Simulation summary

a random wurtzite Ga0.917In0.083N alloy; r2SCAN; unit cell parameter a 3.214 Å; lattice constant c 5.227 Å; ⟨r_Ga-N⟩, mean bond length 1.953 Å; ⟨r_In-N⟩, mean bond length 2.118 Å